Within transition-state theory on rev-vdW-DF2//r²SCAN+rVV10, tris(methylcyclopentadienyl)yttrium adsorbed on amorphous HfO2 film surface with an areal OH density of 6.7/nm² (surface cell area 1.19 nm², p = 10 Pa) (remark: not checked against measurements; crowded by its periodic images; one patch of a glass that a learned potential made) is found to have a lg θeq for molecular adsorption at 250 °C, with no reactions considered of -3.9.
Within transition-state theory on rev-vdW-DF2//r²SCAN+rVV10, Mo(CO)6 adsorbed on a full inhibitor layer of 1,2,4-triazole (bound by triazole → C2H2N3* + ½ H2; 5.6 per nm²) on bare TiN(100) (1.78 nm² cell, gas at 10 Pa) (remark: not checked against measurements; with estimated vibrations) is found to have a lg θeq for molecular adsorption at 250 °C, with no reactions considered of -8.1.
Tetrakis(dimethylamido)hafnium adsorbed on a full inhibitor layer of butanethiol (bound by BuSH → C4H9S* + ½ H2; 6.1 per nm²), less one molecule per cell, on bare W(110) (1.48 nm² cell, gas at 10 Pa) was studied in transition-state theory on rev-vdW-DF2//r²SCAN+rVV10 (remark: not checked against measurements; the reference layer relaxed to a lower form; with estimated vibrations), where its lg θeq for molecular adsorption at 250 °C, with no reactions considered equals -10.6.
HfCl4 adsorbed on a full inhibitor layer of phenol (bound by phenol → C6H5O* + ½ H2; 4.7 per nm²), less one molecule per cell, on clean (111) surface of copper (surface cell area 1.48 nm², p = 10 Pa) was studied in transition-state theory on optB88-vdW//r²SCAN+rVV10 (remark: not checked against measurements; the inhibitors move aside, over an unknown barrier; with estimated vibrations), where its lg θeq for molecular adsorption at 250 °C, with no reactions considered equals -7.0.
Within transition-state theory on optB88-vdW//r²SCAN+rVV10, MoO2Cl2 adsorbed on a full inhibitor layer of (dimethylamino)dimethyl(3,3,3-trifluoropropyl)silane (bound by SiMe2(C2H4CF3)(NMe2) + H* → SiC5H10F3* + C2H7N; 2.1 per nm²), less one molecule per cell, on amorphous SiO2 with 4.1 OH per nm² (1.45 nm² cell, gas at 10 Pa) (remark: not checked against measurements; one patch of a glass that a learned potential made; the slab has a lower form; with estimated vibrations) is found to have a lg θeq for molecular adsorption at 400 °C, with no reactions considered of -8.3.
TiI4 adsorbed on a full inhibitor layer of butanethiol (bound by BuSH → C4H9S* + ½ H2; 5.7 per nm²), less one molecule per cell, on clean (0001) surface of ruthenium (surface cell area 1.57 nm², p = 10 Pa) was studied in transition-state theory on r²SCAN+rVV10 (remark: not checked against measurements; the adsorbed precursor is ionized, so this holds only at about one per cell; with estimated vibrations), where its lg θeq for molecular adsorption at 400 °C, with no reactions considered equals -5.6.